DFT results

formula & symmetry & system & functional & remark & result \\
\hline
Pca2₁ Hf$_{0.5}$Zr$_{0.5}$O$_{2}$ & - & biaxially strained (-2%) (011) film, one Hf$_{16}$Zr$_{16}$O$_{64}$ special quasi-random supercell, monodomain state, direction 1 the long axis and direction 3 the polar axis, with P measured from fluorite & r²SCAN+rVV10 & not checked against measurements & elastic constant C11 452 GPa; elastic constant C22 436 GPa; elastic constant C33 406 GPa; elastic constant C23 146 GPa; elastic constant C13 142 GPa; elastic constant C12 186 GPa \\
Si0.5Ge0.5(100)-(2×1), with one H on each dimer atom & - & etch step (*Ge)2(*SiH)GeH + F2(g) → (*Ge)(*SiH)GeHF + *GeF (F2 breaking the Ge-Ge back bond), 1.22 nm² cell & HSE06-D3(BJ)//r²SCAN+rVV10 & not checked against measurements; one random arrangement of the alloy & reaction energy (from the separated reactants to the product) -5.31 eV \\
fluorinated α-Al2O3(0001), with 15.3 F per nm² & - & reaction Al* + 3 F* + NH3(g) → Al vacancy + AlF3(NH3)(g) at a top Al atom (originally bonded to 3 O and 3 F), 1.37 nm² cell & ωB97M-V//r²SCAN+rVV10 & not checked against measurements & overall reaction energy per atom removed 2.87 eV \\
gas-phase dissociative electron attachment e⁻ + ZrCl(OEt) → Zr(OEt)⁻ + Cl & - & - & PBE0-D3(BJ)//ωB97X-D3(BJ) & not checked against measurements; a ground state's spin is unsure & thermochemical threshold energy at 0 K 4.80 eV \\
clean W(110) compared with amorphous SiO$_{2}$ with an OH density of 4.1 nm⁻² & - & initial uptake of tetrakis(ethylmethylamido)hafnium after the inhibitor bis(dimethylamino)dimethylsilane (100 Pa; a layer with a one-molecule gap in each cell wherever it stays), precursor pressure of 10 Pa & transition-state theory on rev-vdW-DF2//r²SCAN+rVV10 (no better than guessing on published processes) & this method missed its lab check on sticking probabilities; first steps on ideal surfaces, not a film's selectivity; one patch of a glass that a learned potential made; the slab has a lower form; this approach missed its lab check on selectivity; uptake on SiO2 may be too high & log10 of the uptake rate on W(110) over that on SiO2 (150 °C) 2.5; log10 of the uptake rate on W(110) over that on SiO2 (250 °C) 3.4 \\
S segregated at the fcc Rh Σ5 (310)[001] symmetric tilt GB & - & interstitial solute, areal density 1.09 nm⁻² & LAK + Landauer transport & the same calculation in r2SCAN missed its lab check on pure metals' clean boundaries; may not be converged & specific resistance added to the clean boundary's 0.001 fΩ m²; specific resistance 0.504 fΩ m²; mean electron reflection probability 54.5 %; Landauer conductance per area 1.083 ×10¹⁵ S/m² \\
gas-phase reaction La(tBu)3 → LaH(tBu)2 + Me2C=CH2 & - & - & transition-state theory on ωB97M(2)//PBE0-D3(BJ) & not checked against measurements; the saddle lies below the separated products & log10 of the high-pressure rate constant in s⁻¹ (200 °C) 7.1; log10 of the high-pressure rate constant in s⁻¹ (300 °C) 8.2; log10 of the high-pressure rate constant in s⁻¹ (400 °C) 8.9 \\
MgO & Fm-3m & C atom occupying an O lattice site (C$_\text{O}$), +4 charge state, C relaxes to an interstitial-like position next to the vacated site & r²SCAN & - & displacement of C from the lattice site 1.76 Å \\
free-standing brookite TiO$_{2}$(010) slab with 3 cation layers & - & clean slab, indexed to a 9.2 × 5.4 × 5.1 Å bulk cell & PBEsol on r²SCAN+rVV10 geometries & not checked against measurements; these methods wrongly put other TiO2 phases below rutile & energy relative to the bulk rutile (P42/mnm) phase 406.0 meV per cation; energy of the crystal that it was cut from relative to the bulk rutile (P42/mnm) phase -41.9 meV per cation \\
SiHCl3 adsorbed on Si/Ti-terminated Ti5Si3(0001) & - & - & rev-vdW-DF2 & this method missed its lab check on binding energies; the program warned about an electronic state & harmonic free energy of adsorption at 10 Pa (200 °C) -1.34 eV; harmonic free energy of adsorption at 10 Pa (300 °C) -1.08 eV; harmonic free energy of adsorption at 10 Pa (400 °C) -0.83 eV \\
Si(100)-(2×1), with one Br on each dimer atom & - & one impact of a neutral 15 eV Ar atom, incident along the normal, aimed at a point 0.1 Å from the highest atom, which is Br, on a line that passes 0.10 Å from Br 2.1 Å above the top and 0.70 Å from Si at the top, slab at 0 K, depths below the host's highest atom, negative above it & r²SCAN molecular dynamics & one trajectory, not a mean & distance from the projectile to its nearest atom (at 66 fs) 3.91 Å \\
bare Ru(0001) & - & reaction MoCl5 → MoCl4* + Cl* at a full inhibitor layer of trimethoxy(propyl)silane (bound by Si(nPr)(OMe)3 → SiC6H15O3* + ½ H2; 1.9 per nm²), less one molecule per cell,, 1.57 nm² cell, gas at 10 Pa & transition-state theory on rev-vdW-DF2//r²SCAN+rVV10 & not checked against measurements; other bonds change too; with estimated vibrations & log10 of the reverse rate constant in s⁻¹ (400 °C) 7.6 \\
InGaZnO$_{4}$ quenched into the amorphous state at 3 K ps⁻¹ & - & O atom (bonded to 3 In and 1 Zn; 3.43 Å from the defect) at interstitial H (charge -1; as a hydroxyl; nearest metals Zn at 2.5 Å, Ga at 2.7 Å, Ga at 2.8 Å, Zn at 2.8 Å and In at 2.9 Å) & HSE06 on r²SCAN geometries & such values missed their lab check; a learned potential made the glass; metals trap two of the electrons, and in HSE06 such forms are almost never as stable as charge +1 & quadrupole coupling C_Q of ¹⁷O 1.30 MHz \\
SiO$_{2}$-covered Si(111) & - & O atom (bonded to 2 Si at 1.64 to 1.67 Å with an angle of 139°; 0.6 Å into the amorphous SiO2 from the interface) in a stack & r²SCAN ΔSCF on HSE06 geometries & atoms' shifts narrowly missed their lab check; one small model of the interface & core-level O 1s binding-energy shift (relative to the mean line inside the amorphous SiO2) -1.09 eV \\
the aqueous reaction NH3 + Si(OH)3(OSi(OH)3) → Si(OH)3(NH2) + Si(OH)4 & - & undissociated molecules at 1 mol/L in pure water, no explicit solvent & LC-ωPBE-D3(BJ)/SMD//B3LYP-D4 & checked against only a few measurements & Gibbs energy of reaction at 25 °C 43.0 kJ/mol \\
GaN & P6$_{3}$mc & substitutional Zr solute on the Ga site at the (0001) growth fault (I1), q = +1 & HSE06 on r²SCAN geometries & not checked against measurements & segregation energy (on the site nearest the fault plane, negative if bound, from the side of the polar fault on which the guest's energy is lower) 0.030 eV; segregation energy (on the lowest site near the fault, negative if bound, from the side of the polar fault on which the guest's energy is lower) 0.003 eV \\
the reaction MoBr4* + SiCl3* → MoBr3* + SiBrCl3* on Si-terminated Mo3Si(110) & - & - & harmonic transition-state theory on r²SCAN+rVV10//rev-vdW-DF2 & the same calculation in rev-vdW-DF2 missed its lab check on barriers & log10 of the forward rate constant in s⁻¹ (200 °C, per site at unit coverages) 3.7; log10 of the forward rate constant in s⁻¹ (300 °C, per site at unit coverages) 5.3; log10 of the forward rate constant in s⁻¹ (400 °C, per site at unit coverages) 6.4 \\
Os on Cu(110) in pseudomorphic registry & - & - & rev-vdW-DF2 & the same calculation in r2SCAN+rVV10 missed its lab check on wetting & energy per atom to add monolayer 3 from the unstrained bulk metal 0.87 eV \\
an isolated pair of neutral Rh and Ba atoms & - & lowest electronic state found, positive if the Ba end is positive & scalar-relativistic r²SCAN & - & dipole moment (0.35 Å apart) -1.32 D; dipole moment (0.4 Å apart) -1.02 D; dipole moment (0.45 Å apart) 0.34 D; dipole moment (0.5 Å apart) 1.75 D; dipole moment (0.6 Å apart) -1.24 D; dipole moment (0.7 Å apart) 2.85 D \\
isolated Mn adatom on Al(111) & - & - & transition-state theory on RPBE with r²SCAN+rVV10's prefactor & the same calculation in r2SCAN+rVV10 missed its lab check on barriers; only a scale, as the barrier is under 3 kT & rate per path of hopping in the easiest direction (25 °C) 5.9e+11 s⁻¹; rate per path of hopping in the easiest direction (100 °C) 7.7e+11 s⁻¹; rate per path of hopping in the easiest direction (250 °C) 1e+12 s⁻¹; rate per path of hopping in the easiest direction (400 °C) 1.2e+12 s⁻¹ \\
a-In–Ga–Zn–O with cation ratio In:Ga:Zn = 4:2:3 & - & Zn atom (neighbours O at 1.97, 1.98, 2.13 and 2.27 Å; nearest metal In at 3.04 Å; 2.03 Å from the defect) at an O vacancy (charge +1; the missing O was bonded to 3 In and 1 Zn; nearest metals Zn at 2.0 Å, In at 2.1 Å, In at 2.5 Å, In at 3.0 Å and Zn at 3.6 Å) & LAK on r²SCAN geometries & a learned potential made the glass; it may ionize in a larger cell; this form is never the stable one in HSE06 & net s spin on the atom (in its PAW sphere) 0.024 electrons; net p spin on the atom (in its PAW sphere) 0.014 electrons; net d spin on the atom (in its PAW sphere) 0.003 electrons \\
Σ5 (310)[001] symmetric tilt grain boundary in bcc Fe & - & - & RPBE & the same calculation in r2SCAN missed its lab check & grain boundary energy 1.502 J/m² \\
gaseous WH2Cl3 & - & name: trichlorodihydridotungsten & ωB97X-D3(BJ) & a structure keeps a stray imaginary mode & W-H distance (center to ligand) 1.662 Å; shortest W-Cl distance (center to ligand) 2.226 Å; longest W-Cl distance (center to ligand) 2.259 Å; smallest Cl-W-Cl angle 110 degrees; largest Cl-W-Cl angle 115 degrees; smallest Cl-W-H angle 80 degrees \\
monolayer WSe$_{2}$ capped with amorphous Al$_{2}$O$_{3}$ & - & O atom (bonded to 3 Al at 1.76 to 1.83 Å; 5.9 Å into the amorphous Al2O3 from the interface) in a stack & HSE06 ΔSCF on HSE06+D3(BJ) geometries & atoms' shifts narrowly missed their lab check; one small model of the interface & core-level O 1s binding-energy shift (relative to the mean line inside the amorphous Al2O3) 0.55 eV \\
a free-standing (001) film of 4 cation layers cut from antipolar orthorhombic (Pbca) HfO2 & - & indexed on a 10.0 × 5.2 × 5.0 Å cell, bare & r²SCAN+rVV10 & not checked against measurements & spacing between cation layers 1 and 2 (counted from the surface, mean of both faces) 2.275 Å; spacing between cation layers 2 and 3 (counted from the surface, mean of both faces) 2.605 Å \\
sinoite (Si$_{2}$N$_{2}$O) & - & Zn atom occupying a Si lattice site (Zn$_\text{Si}$), spin state with total moment 3 μB for defect charge +1 and 2 μB for defect charge 0, metastable form of the defect at charge 0 & HSE & the spin is unsure; such values missed their lab check & emission width at 0 K (electron capture at charge +1) 0.51 eV \\
nitrogen substituting for oxygen in amorphous indium gallium zinc oxide (In:Ga:Zn = 5:1:6) & - & originally four-coordinate O site, 1.97 Å to Zn, 2.05 Å to In, 2.12 Å to In, 2.33 Å to Zn & HSE06 (relaxed in HSE06) & a learned potential made the glass; not checked against measurements, and a related check on crystals missed; the RPA puts such levels lower in energy; one site in one model & transition level below conduction band (+1/-1) 0.67 eV \\
decomposition CH$_{3}$OH* → CH$_{2}$OH* + H* over Si-terminated IrSi(011), indexed with b < a < c & - & - & harmonic transition-state theory on optB88-vdW//rev-vdW-DF2 & the same calculation in rev-vdW-DF2 missed its lab check on barriers & log10 of the forward rate constant in s⁻¹ (200 °C) -2.9; log10 of the forward rate constant in s⁻¹ (300 °C) -0.3; log10 of the forward rate constant in s⁻¹ (400 °C) 1.5; log10 of the backward rate constant in s⁻¹ (300 °C, per site at unit coverages) 2.8; log10 of the reaction probability per collision from the gas (300 °C) -8.8 \\
beta-Ga2O3 & C2/m & Er on Ga's site, octahedral Ga site, neutral, 1e20 defects/cm³, averaged over directions & PBEsol (partly with r²SCAN force constants) + T-matrix and Boltzmann transport & the same calculation in r2SCAN missed its lab check; probably a little high, from the phonon mesh & reduction of the lattice thermal conductivity at 300 K 25 %; added thermal resistivity at 300 K 19 m K/kW \\
Al(CH$_{3}$)$_{3}$Br(a) → Al(CH$_{3}$)$_{2}$Br(a) + CH$_{3}$(a) at the Al-terminated Al$_{3}$Ti(110) surface & - & - & harmonic transition-state theory on optB88-vdW//rev-vdW-DF2 & the same calculation in rev-vdW-DF2 missed its lab check on barriers; an adsorbate has partly split; only an estimate, as no saddle converged; further bonds break past the saddle & log10 of the backward rate constant in s⁻¹ (300 °C, per site at unit coverages) 7.2 \\
gaseous Co(CH2CHCH2)(CO)2 & - & - & ωB97X-D3(BJ) & - & dipole moment 2.02 D \\
gaseous VCl3(OEt) & - & name: trichloro(ethoxo)vanadium & B2GP-PLYP-D3(BJ)//ωB97X-D3(BJ) & not checked against measurements & vertical ionization energy 7.87 eV; adiabatic ionization energy 7.67 eV; vertical electron affinity 2.33 eV; adiabatic electron affinity 2.95 eV; anion vertical detachment energy 3.39 eV \\